First-principles data

RuNiAl (space group P3m1), on the lattice of CoNiAl by hybrid DFT (HSE06) -> DOS within ~0.2 eV of E$_{F}$ 0.763 states/eV per atom